Calculated properties

According to DFT (PBEsol), Cu4 Pd3 Rh1 (I4/mmm) (remark: without LO-TO splitting) has an ω_max(Γ) of 233 cm^-1.
At the WC level, Ag1 Cr1 Li1 O4 (I-4) (uniaxial [001] strain of +3.6%) shows a volume of 14.4 Å³ per atom.
According to LAK, Co1 Cu1 Sb3 (P6_3mc) has a DOS near EF (about ±0.2 eV) of 0.566 states/eV per atom.
According to DFT (PBEsol), vanadium digermanide (Pnma) has a ΔHf of -0.20 eV per atom.
At the HSE06 hybrid DFT level, rhombohedral LaAlO3 (R-3c) (+2.4% shear strain between [1-100] and [11-20]) shows an average electron effective mass of 0.54 m_e.
According to HSE06 hybrid DFT, Cl6 In2 Rb1 Ti1 (R3) (+1.5% biaxial strain parallel to (0001), zero out-of-plane strain) (remark: doubtful: the run may have ended in a false, metastable or unconverged electronic or spin state) has a max. atomic spin moment ms of 0.928 μ_B.
At the PBEsol+DMFT level, Ag1 Al3 Co2 (P3m1) shows a calculated bandgap of 0.00 eV.
According to CHGNet 0.3.0 (machine-learned potential), Cd3 Se1 Te5 Zn3 (P2/m) (P = 1.5 GPa) (remark: doubtful: it relaxed to a cell whose proportions differ from the given one's by over 8%) has a volume of 27.1 Å³ per atom.